Mo occupying Al sites at a symmetric tilt boundary in CsCl-type NiAl (Σ = 5, boundary plane (310), tilt axis [001]) (solute coverage 3.86 atoms/nm²) was studied in r²SCAN, where its shortest Mo–Ni interatomic distance equals 2.64 Å, its shortest Mo–Al interatomic distance equals 2.78 Å, its smallest distance between two Mo atoms equals 2.86 Å and its segregation-induced normal expansion of the grain boundary, relative to the undecorated boundary equals 0.07 Å.